Computed values

compound; space group; system; theory; remark; vacancy trapping energy of interstitial hydrogen neglecting zero-point energy (positive when trapping is favorable) [eV]; trapping energy of interstitial hydrogen at the vacancy (positive if trapping is favourable, including r2SCAN zero-point energy) [eV]
tetragonal TiTaN2; I4_1/amd, tetragonal; one H atom captured by the N monovacancy, H adjacent to 3 Ti and 3 Ta; RPBE on rescaled r2SCAN geometries; "not checked against measurements; the real crystal is probably full of vacancies, unlike this ideal one"; 2.41; 2.51